We ran DFT-r2SCAN on the (0001) facet of Al1 Mo1 Si1 (P3₂12) (8.8 Å thick layer) and found that its workfunction is 4.06 eV.
When the (100) surface of NbAs (I41md) (6.9 Å film) is calculated with rev-vdW-DF2, the workfunction is 4.79 eV.
We ran revPBE on the (100) facet of Mo1 Te8 Zr1 (P422) (6.6 Å thick layer) and found that its workfunction is 4.28 eV.
When a (112̄0) thin film of Al2 Ca1 Si2 (thickness of about 8 Å, with substitution of the outermost Ca by Y) is calculated with optB88-vdW, the workfunction is 4.11 eV.
When the (112̄0) facet of As1 Co2 I1 (P6̄m2) (9.0 Å thick layer) is calculated with DFT-PBEsol, the workfunction is 4.61 eV.
We ran DFT-PBEsol on the (101) surface of KFe2As2 (I4/mmm) (3.6 Å film) and found that its workfunction is 4.36 eV.
When the (101̄0) facet of N3 Nb1 Ta2 (P6̄2c) (4.5 Å thick layer) is calculated with DFT-r2SCAN, the workfunction is 4.44 eV.
We ran DFT-PBEsol on a (111) film of Fe (about 7 Å thick, with Ru for the outermost Fe) and found that its workfunction is 4.25 eV.
When the (101̄0) facet of C1 N1 Zr2 (P3̄m1) (11.2 Å thick layer) is calculated with DFT-PBE, the workfunction is 3.05 eV.
We ran DFT-PBEsol on the (001) surface of RhSn (P213) (7.7 Å film) and found that its workfunction is 4.51 eV.
We ran DFT-PBE on the (110) facet of Cd1 Co2 Si1 (P4/mmm) (7.9 Å thick layer) and found that its workfunction is 4.51 eV.
When the (112̄0) facet of δ-WN (P6̄m2) (7.1 Å thick layer) is calculated with DFT-PBEsol, the workfunction is 4.60 eV. When WN (phase not stated) is measured, the work function is 5 eV.
We ran DFT-PBEsol on the (0001) facet of C40 NbSi₂ (4.4 Å thick layer) and found that its workfunction is 4.41 eV. In experiments on NbSi2 (P6222), the work function is 4.18 eV (298 K).
When the (110) surface of B2 AgSc (Pm-3m) (14.4 Å film) is calculated with DFT-PBEsol, the workfunction is 3.67 eV.
When the (110) surface of CuGaAl (F-43m) (6.1 Å film) is calculated with DFT (LDA), the workfunction is 4.72 eV.
We ran DFT-PBE on the (110) facet of Au1 Co1 Fe2 (Pmmm) (8.7 Å thick layer) and found that its workfunction is 4.82 eV.
We ran DFT-r2SCAN on the (112̄0) facet of Mo1 N2 Ti1 (P6₃/mmc) (7.2 Å thick layer) and found that its workfunction is 3.65 eV.
When the (110) facet of Ga1 In1 Pt1 (F4̄3m) (6.5 Å thick layer) is calculated with DFT-PBEsol, the workfunction is 4.47 eV.
When the (001) facet of eta-AuSn₄ (Ccce) (9.8 Å thick layer) is calculated with DFT-PBEsol, the workfunction is 4.39 eV.
When the (110) facet of fluorite-type CoSi₂ (Fm3̄m) (9.4 Å thick layer) is calculated with DFT-PBEsol, the workfunction is 4.93 eV. In the lab, CoSi2 (Fm-3m) shows a work function of 4.4 eV.
We ran DFT-PBEsol on a (110) thin film of Hg1 Sn1 Ti2 (~7 Å thick ({101} of the parent tetragonal lattice), outermost Hg replaced by Pb) and found that its workfunction is 4.09 eV.
We ran DFT-PBE on the (11-20) surface of CoNiSi4 (R-3m) (5.7 Å film) and found that its workfunction is 4.86 eV.
When the (11-20) surface of WN2 (P63/mmc) (7.3 Å film) is calculated with DFT-PBEsol, the workfunction is 3.96 eV.
We ran DFT-r2SCAN on the (001) facet of Si6 Ta2 W1 (C222) (13.0 Å thick layer) and found that its workfunction is 3.98 eV.
We ran DFT (LDA) on a 2D slab of Hf1 S2 Se2 Sn1 and found that its workfunction is 6.29 eV.
When the (100) facet of Cu3 Ni2 (C2/m) (10.8 Å thick layer) is calculated with r²SCAN+rVV10, the workfunction is 4.89 eV.
When the (110) facet of Co3 Ir1 Ru1 (I4mm) (5.5 Å thick layer) is calculated with DFT-r2SCAN (remark: doubtful), the workfunction is 4.83 eV.
When the (001) facet of Co1 Ni1 Si2 (P2₁) (8.8 Å thick layer) is calculated with revPBE, the workfunction is 4.48 eV.
We ran DFT-PBE on the (101̄0) facet of Al3 Cu1 (P3̄m1) (9.6 Å thick layer) and found that its workfunction is 4.02 eV.
We ran DFT-PBEsol on a (001) thin film of Pt4 Ru1 (thickness ≈ 14 Å, indexed as {110} in the underlying cubic cell, Pd substituted for the outermost Pt) and found that its workfunction is 4.64 eV.
We ran DFT-PBEsol on the (001) surface of PdSb2 (Pa-3) (12.9 Å film) and found that its workfunction is 4.52 eV.
We ran WC on the (112̄0) facet of Nb1 S1 (P6̄m2) (4.9 Å thick layer) and found that its workfunction is 4.01 eV.